Simulation summary

Within r2SCAN on r2SCAN+rVV10 geometries, an O atom (in C4H13N2OSn; bonded to H and Sn, and to Hf of the surface) of the adsorbed product of the step O-Sn(NMe2)3* + H2O → O-Sn(NMe2)2(OH)* + HNMe2 (earlier: Sn(NMe2)4 binds at O-H and loses NMe2 as HNMe2) on hydroxylated monoclinic HfO2(-111), with 2.3 terminal OH and 2.3 bridging OH per nm² (coverage 0.76 per nm²) (remark: the product may have lower forms) is found to have an O Bader charge (ground state) of -1.31 e, a q_Bader(O) with the core hole (hole charge included) of -0.85 e and an adsorbate Bader electron gain in the core-hole state (overstates charge transfer) of 0.23.